Computed values

With HSE12s, we obtain for Pd₅Zn₄Al [P4/mmm] a computed band gap Eg of 0.00 eV.

Calculations on Nb₂As₃ [C2/m] with r2SCAN meta-GGA yield a computed band gap Eg of 0.00 eV.

With HSE06 hybrid DFT, we obtain for a (11-20) film of Sc4PdZnGa2 (about 9 Å thick ({110} on the underlying cubic axes), with Al for the outermost Ga) a computed band gap Eg of 0.00 eV.

Calculations on the (112̄0) surface of BaZnSi [P6₃/mmc] (6.4 Å thick) with BEEF-vdW yield a computed band gap Eg of 0.00 eV.

With HSE06 hybrid DFT, we obtain for Pd₂Ga [P1̄] a computed band gap Eg of 0.00 eV.

Calculations on Y₂Co₃Ge [P6₃/mmc] with r2SCAN meta-GGA yield a computed band gap Eg of 0.00 eV.

Calculations on the (010) surface of In₃Ga₂As₃Sb₂ [Imm2] (4.3 Å thick) with HSE06 hybrid DFT yield a computed band gap Eg of 1.04 eV.

With HSE06 hybrid DFT, we obtain for the (001) surface of Ti₂NbPd₈ [C2/m] (6.0 Å thick) a computed band gap Eg of 0.00 eV.